DFT results

[LDA] AsBiCa2 in P4/mmm: density of states within about 0.4 eV of the Fermi level = 0.435 states/eV per atom
[HISS] Pd5Ag2Te in I4mm, I substituting for Te, 1 in 4: density of states within about 0.4 eV of the Fermi level = 0.246 states/eV per atom
[AM05] AlCo2Si2 in P-3m1, manganese substituting for cobalt, 1 in 12: density of states within about 0.4 eV of the Fermi level = 0.449 states/eV per atom
[r2SCAN+SOC] Nb4O5 in P42/nmc: density of states within about 0.4 eV of the Fermi level = 0.292 states/eV per atom
[HSE03] CHfN6Ti6 in R3m: density of states within about 0.4 eV of the Fermi level = 0.320 states/eV per atom
[HSEsol] CGaTa2 MAX phase in P63/mmc: density of states within about 0.4 eV of the Fermi level = 0.280 states/eV per atom
[r2SCAN] Sc2Pt4AlSi3 in P-4m2, In substituting for Si (8-fold site), 1 in 12: density of states within about 0.4 eV of the Fermi level = 0.524 states/eV per atom
[PBEsol] HfN4TiZr2 in I-4m2, neutral hafnium antisite on the titanium site, 32-atom cell: density of states within about 0.4 eV of the Fermi level = 0.360 states/eV per atom
[optB88-vdW] Mo8Ti15VZr8 in I4mm: density of states within about 0.4 eV of the Fermi level = 1.432 states/eV per atom
[TASK] Nb2Pd9V in P4/mmm: density of states within about 0.4 eV of the Fermi level = 0.740 states/eV per atom, spin polarisation near the Fermi level = 66.79 %, largest spin moment on one atom = 2.643 μB
[PBEsol] In2Pt3 in P63/mmc, copper substituting for platinum, 1 in 24: density of states within about 0.4 eV of the Fermi level = 0.229 states/eV per atom
[r2SCAN+SOC] MgPd2Y in P4/mmm, tin substituting for magnesium, 1 in 8: density of states within about 0.4 eV of the Fermi level = 0.406 states/eV per atom
[r2SCAN+D3(BJ)] Pt4Se10Sn in P-3m1: density of states within about 0.4 eV of the Fermi level = 0.154 states/eV per atom
[GAM] Co7FePt8 in C2/m: density of states within about 0.4 eV of the Fermi level = 1.056 states/eV per atom, spin polarisation near the Fermi level = -70.43 %, largest spin moment on one atom = 3.164 μB
[HSE06] Ir2Mo5Nb in P-4m2, neutral molybdenum vacancy (site 2 of 2), 32-atom cell: density of states within about 0.4 eV of the Fermi level = 0.808 states/eV per atom
[N12] As2Hf3Sb2Zr in P3m1, neutral antimony vacancy (next to 6 Hf), 32-atom cell: density of states within about 0.4 eV of the Fermi level = 0.396 states/eV per atom